DFT-r2SCAN predicts that orthorhombic InCu2S3 (Fdd2, No. 43) has an avg. Bader vol. (Cu) of 13.5 Å^3, an avg. Bader vol. (In) of 18.3 Å^3 and an avg. Bader vol. (S) of 24.5 Å^3.
DFT-r2SCAN predicts that tetragonal ZnAu2Nb (P4/mmm, No. 123) has an avg. Bader vol. (Nb) of 14.6 Å^3, an avg. Bader vol. (Au) of 19.9 Å^3 and an avg. Bader vol. (Zn) of 11.6 Å^3.
r2SCAN+U predicts that triclinic V5MgO10 (P1, No. 1) has an avg. Bader vol. (Mg) of 4.8 Å^3, an avg. Bader vol. (V) of 7.5 Å^3 and an avg. Bader vol. (O) of 13.3 Å^3.
r2SCAN+rVV10 gives C14H8N6O2 (P21/c) an avg. Bader vol. (C) of 9.0 Å^3, an avg. Bader vol. (H) of 6.0 Å^3, an avg. Bader vol. (O) of 13.2 Å^3 and an avg. Bader vol. (N) of 15.0 Å^3.
r2SCAN+rVV10 gives K2SrNpSe4 (P2/m) an avg. Bader vol. (K) of 21.9 Å^3, an avg. Bader vol. (Sr) of 19.2 Å^3, an avg. Bader vol. (Np) of 20.9 Å^3 and an avg. Bader vol. (Se) of 40.5 Å^3.
DFT-r2SCAN predicts that orthorhombic Ga2Sr5F16 (Ccce, No. 68) has an avg. Bader vol. (Sr) of 16.6 Å^3, an avg. Bader vol. (Ga) of 6.3 Å^3 and an avg. Bader vol. (F) of 14.6 Å^3.
r2SCAN+rVV10 predicts that monoclinic Pa2LiCs2Se6 (C2/m, No. 12) has an avg. Bader vol. (Cs) of 38.5 Å^3, an avg. Bader vol. (Li) of 4.4 Å^3, an avg. Bader vol. (Pa) of 20.5 Å^3 and an avg. Bader vol. (Se) of 39.1 Å^3.
DFT-r2SCAN predicts that orthorhombic Pd3NiTe2 (Ibam, No. 72) has an avg. Bader vol. (Ni) of 10.9 Å^3, an avg. Bader vol. (Pd) of 17.4 Å^3 and an avg. Bader vol. (Te) of 22.5 Å^3.
DFT-r2SCAN predicts that tetragonal Pt9VSc2 (P4/mmm, No. 123) has an avg. Bader vol. (Sc) of 9.1 Å^3, an avg. Bader vol. (V) of 9.2 Å^3 and an avg. Bader vol. (Pt) of 17.5 Å^3.
DFT-r2SCAN predicts that trigonal RhLaTeO6 (P-31c, No. 163) has an avg. Bader vol. (La) of 19.3 Å^3, an avg. Bader vol. (Rh) of 12.1 Å^3, an avg. Bader vol. (Te) of 8.7 Å^3 and an avg. Bader vol. (O) of 13.9 Å^3.
r2SCAN+U gives monoclinic LiV2P3O12 an avg. Bader vol. (Li) of 3.2 Å^3, an avg. Bader vol. (V) of 6.8 Å^3, an avg. Bader vol. (P) of 2.8 Å^3 and an avg. Bader vol. (O) of 15.2 Å^3.
r2SCAN+rVV10 predicts that beta-cupric selenide has an avg. Bader vol. (Cu) of 14.6 Å^3 and an avg. Bader vol. (Se) of 24.6 Å^3.
r2SCAN+rVV10 gives C8H12Cl4FeN6 (P-1) an avg. Bader vol. (Fe) of 9.8 Å^3, an avg. Bader vol. (C) of 8.4 Å^3, an avg. Bader vol. (N) of 13.3 Å^3, an avg. Bader vol. (H) of 4.0 Å^3 and an avg. Bader vol. (Cl) of 30.0 Å^3.
DFT-r2SCAN predicts that tetragonal Au9Ag2Sb (P4/mmm, No. 123) has an avg. Bader vol. (Ag) of 15.2 Å^3, an avg. Bader vol. (Au) of 18.6 Å^3 and an avg. Bader vol. (Sb) of 19.2 Å^3.
DFT-r2SCAN predicts that tetragonal GaAgV (P4/nmm, No. 129) has an avg. Bader vol. (V) of 12.0 Å^3, an avg. Bader vol. (Ag) of 18.2 Å^3 and an avg. Bader vol. (Ga) of 15.7 Å^3.
DFT-r2SCAN predicts that orthorhombic Sn3Pd2Y3 (Cmcm, No. 63) has an avg. Bader vol. (Y) of 17.0 Å^3, an avg. Bader vol. (Pd) of 25.2 Å^3 and an avg. Bader vol. (Sn) of 28.9 Å^3.